Simulation summary

Compound & Symmetry & Theory & Remark & Pugh's ratio B/G & Compressional wave velocity [km s⁻¹] & S-wave velocity V$_S$ [km s⁻¹] & v$_m$ [km s⁻¹] & Θ$_D$ [K] & κ$_L$,min [W/m-K] \\
\hline
MgZn2-type Ag$_2$K & - & r2SCAN meta-GGA & metallic, and in good metals electrons carry most of the heat & 2.20 & 3.23 & 1.72 & 1.92 & 198 & 0.45 \\
VMo8 & I4/mmm & r2SCAN meta-GGA & metallic, and in good metals electrons carry most of the heat & 2.18 & 6.59 & 3.51 & 3.93 & 470 & 1.2 \\